We ran HSE06 hybrid DFT on CuCs$_2$HSe$_2$ in C2/m, no. 12 and found that its computed direct gap E$_g$^dir is 2.61 eV.